Calculated properties

## anatase TiO2 in I41/amd, tetragonal, Si dopant on a Ti site (SiTi), at the allowed chemical potentials that minimize its formation energy
r2SCAN with HSE06 band edges results
midgap formation energy: 1.05 eV